Tb5Ni2In4 in Pbam / r²SCAN (remark: metallic, and in good metals electrons carry most of the heat) / Pugh's ductility index (B/G) 1.87 / longitudinal wave speed c_L 3.72 km/s / sound velocity v_T (shear mode) 2.08 km/s / Debye sound velocity v_D 2.32 km/s / T_D 241 K / minimum lattice thermal conductivity 0.54 W/(m·K)
Ag2Pt2O7 in Fd-3m, no. 227 / r²SCAN / interband contribution to ε_2 at 0.5 eV 37 / interband contribution to ε_2 at 0.75 eV 29 / interband contribution to ε_2 at 1 eV 23 / interband contribution to ε_2 at 1.25 eV 14 / interband contribution to ε_2 at 1.5 eV 10 / interband contribution to ε_2 at 2 eV 4.9